Calculated properties

crystal; system; functional; remark; closest O(ads)–Si(surf) contact [Å]; closest O(ads)–Ni(surf) contact [Å]; closest N(ads)–Si(surf) contact [Å]; maximum C-C bond length within the adsorbate [Å]; d_C–O of the adsorbed species [Å]; d_max(C-N) within the adsorbate [Å]
dmap adsorbed on Ni/Si-terminated NiSi(111) precovered with 7.8 O per nm²; 1.16 nm² cell, dmap: 1-dimethylamino-2-propoxide; rev-vdW-DF2; "the surface itself rearranges; the layer rearranges into a lower form than its reference; the layer has a lower arrangement that the search missed; the search may have missed a lower arrangement of the layer"; 1.69; 2.10; 2.11; 1.53; 1.44; 1.51